Simulation summary

Task: estimate the r2SCAN+U result for Fr2Cu3CoF12 (C2/m).
Answer: minimum Co–F interatomic distance 1.84 Å, minimum Cu–F interatomic distance 1.91 Å and minimum Fr–F interatomic distance 3.07 Å

Task: estimate the r2SCAN+rVV10 result for CaLa2SnO (P4/mmm).
Answer: minimum Ca–O interatomic distance 2.39 Å, minimum La–O interatomic distance 2.54 Å and minimum La–Sn interatomic distance 3.49 Å

Q: What does r2SCAN give for Mn3Au4 (I4/mmm)?
A: The minimum Mn–Au interatomic distance is 2.71 Å.

Q: What does r2SCAN give for SrPtZn4 (P-6m2)?
A: The minimum Pt–Zn interatomic distance is 2.63 Å, the NN Zn–Zn separation is 2.65 Å and the minimum Sr–Pt interatomic distance is 3.16 Å.

Task: estimate the r2SCAN result for SrZn2 (P6/mmm).
Answer: NN Zn–Zn separation 2.60 Å and minimum Sr–Zn interatomic distance 3.36 Å

Q: What does r2SCAN give for Ti2Nb3Zn2 (C2/m)?
A: The NN Zn–Zn separation is 2.62 Å, the minimum Nb–Zn interatomic distance is 2.71 Å, the NN Nb–Nb separation is 2.76 Å and the minimum Ti–Zn interatomic distance is 2.76 Å.

Task: estimate the r2SCAN result for Au10Ga2Bi (P-1).
Answer: minimum Au–Ga interatomic distance 2.52 Å, NN Au–Au separation 2.77 Å and minimum Au–Bi interatomic distance 3.04 Å

Task: estimate the r2SCAN+rVV10 result for InHf2Te4 (P2/m).
Answer: minimum Hf–Te interatomic distance 2.88 Å and minimum In–Te interatomic distance 3.24 Å

Task: estimate the r2SCAN result for YZrIn6 (P4/mmm).
Answer: NN In–In separation 3.17 Å, minimum Zr–In interatomic distance 3.17 Å and minimum Y–In interatomic distance 3.22 Å

Q: What does r2SCAN give for Ti3IrN (Cmcm)?
A: The minimum Ti–N interatomic distance is 2.08 Å and the minimum Ti–Ir interatomic distance is 2.62 Å.

Q: What does r2SCAN give for LiSrPdP2 (I-4m2)?
A: The NN P–P separation is 2.25 Å, the minimum Li–P interatomic distance is 2.51 Å, the minimum Pd–P interatomic distance is 2.51 Å and the minimum Sr–P interatomic distance is 3.16 Å.

Task: estimate the r2SCAN+rVV10 result for Sr2MnAs2 (Cmc2_1).
Answer: minimum Mn–As interatomic distance 2.57 Å and minimum Sr–As interatomic distance 3.02 Å

Task: estimate the r2SCAN result for PdAg3Au4 (I4/mmm).
Answer: minimum Ag–Au interatomic distance 2.87 Å, minimum Pd–Au interatomic distance 2.87 Å and NN Ag–Ag separation 2.89 Å

Task: estimate the r2SCAN+rVV10 result for FrAuUSe3 (Cmcm).
Answer: minimum Au–Se interatomic distance 2.56 Å, minimum U–Se interatomic distance 2.86 Å and minimum Fr–Se interatomic distance 3.68 Å

Q: What does r2SCAN give for Ca2In5Sn5 (P-1)?
A: The minimum In–Sn interatomic distance is 2.98 Å, the NN Sn–Sn separation is 2.99 Å, the NN In–In separation is 3.07 Å and the minimum Ca–In interatomic distance is 3.37 Å.

Q: What does r2SCAN give for Ba2SrSi6 (P6/mmm)?
A: The NN Si–Si separation is 2.37 Å, the minimum Sr–Si interatomic distance is 3.44 Å and the minimum Ba–Si interatomic distance is 3.45 Å.

Q: What does r2SCAN+U give for CuNiSnO4 (Imma)?
A: The minimum Cu–O interatomic distance is 1.97 Å, the minimum Sn–O interatomic distance is 2.04 Å and the minimum Ni–O interatomic distance is 2.07 Å.

Task: estimate the r2SCAN result for strontium thiogallate (I422).
Answer: minimum Ga–S interatomic distance 2.29 Å and minimum Sr–S interatomic distance 3.16 Å

Q: What does r2SCAN+rVV10 give for Re2PCl13 (P2_1/m)?
A: The minimum P–Cl interatomic distance is 1.94 Å and the minimum Re–Cl interatomic distance is 2.29 Å.

Task: estimate the r2SCAN+rVV10 result for CsTcHBr6 (P-1).
Answer: minimum H–Br interatomic distance 1.70 Å, minimum Tc–Br interatomic distance 2.49 Å and minimum Cs–Br interatomic distance 3.71 Å

Q: What does r2SCAN give for Nb5Cr4Fe (P4/mmm)?
A: The minimum Nb–Cr interatomic distance is 2.67 Å and the minimum Nb–Fe interatomic distance is 2.67 Å.

Task: estimate the r2SCAN+rVV10 result for Cs2NbI5Br (I4mm).
Answer: minimum Nb–Br interatomic distance 2.53 Å, minimum Nb–I interatomic distance 2.77 Å and minimum Cs–I interatomic distance 3.98 Å

Task: estimate the r2SCAN result for W5Mo4Cr (P4/mmm).
Answer: minimum W–Cr interatomic distance 2.66 Å and minimum W–Mo interatomic distance 2.72 Å

Q: What does r2SCAN give for Fe7Al3H2 (Cmmm)?
A: The minimum Fe–H interatomic distance is 1.84 Å and the minimum Fe–Al interatomic distance is 2.59 Å.

Q: What does r2SCAN give for K3Sc2InO6 (C2/m)?
A: The minimum Sc–O interatomic distance is 2.16 Å, the minimum In–O interatomic distance is 2.22 Å and the minimum K–O interatomic distance is 2.67 Å.

Q: What does r2SCAN give for Mg2WIr5B2 (P4/mbm)?
A: The minimum Ir–B interatomic distance is 2.15 Å, the minimum W–Ir interatomic distance is 2.66 Å and the minimum Mg–B interatomic distance is 2.73 Å.

Task: estimate the r2SCAN result for LaPd7P2 (I4/mmm).
Answer: minimum Pd–P interatomic distance 2.42 Å and minimum La–Pd interatomic distance 2.88 Å

Task: estimate the r2SCAN+rVV10 result for LiBrO4·3H2O (P6_3mc).
Answer: minimum H–O interatomic distance 0.97 Å, minimum Br–O interatomic distance 1.62 Å and minimum Li–O interatomic distance 2.09 Å

Task: estimate the r2SCAN+rVV10 result for C12H8O4 (P-1).
Answer: minimum H–O interatomic distance 1.01 Å, minimum C–H interatomic distance 1.08 Å, minimum C–O interatomic distance 1.23 Å and NN C–C separation 1.37 Å

Task: estimate the r2SCAN result for CuAsS2 (Pna2_1).
Answer: minimum As–S interatomic distance 2.18 Å and minimum Cu–S interatomic distance 2.26 Å

Task: estimate the r2SCAN result for Sc12Ni5Zn (Immm).
Answer: NN Ni–Ni separation 2.29 Å, minimum Sc–Ni interatomic distance 2.51 Å and minimum Sc–Zn interatomic distance 2.97 Å

Task: estimate the r2SCAN result for LaCo6Sn6 (P6/mmm).
Answer: minimum Co–Sn interatomic distance 2.69 Å, NN Sn–Sn separation 2.78 Å and minimum La–Sn interatomic distance 2.98 Å